optB88-vdW//rev-vdW-DF2 gives the surface reaction SiH2Cl2_ad → SiHCl2_ad + H_ad on Si-terminated TaSi2(10-12) in the presence of 6.5 coadsorbed I per nm² (1.53 nm² surface supercell) (remark: the same calculation in rev-vdW-DF2 missed its lab check on clean surfaces' barriers; the barrier may be too high, as the path starts above the reactants' lowest state; the layer rearranges into a higher form than its reference, and a lower one may exist; the search may have missed a lower arrangement of the layer; it binds differently on the clean surface) an ETS(covered) − ETS(clean), both relative to the gas phase of 3.09 eV.
optB88-vdW//rev-vdW-DF2 gives the elementary step SiH3N(CH3)2* → SiH2N(CH3)2* + H* on NiSi(111) (Ni/Si termination, CO precoverage 8.6 nm⁻²) (1.16 nm² surface supercell) (remark: the same calculation in rev-vdW-DF2 missed its lab check on clean surfaces' barriers; the barrier may be too high, as the path starts above the reactants' lowest state; the surface itself rearranges; the layer rearranges into a higher form than its reference, and a lower one may exist; it binds differently on the clean surface; the clean surface's value is doubtful) an ETS(covered) − ETS(clean), both relative to the gas phase of 1.48 eV.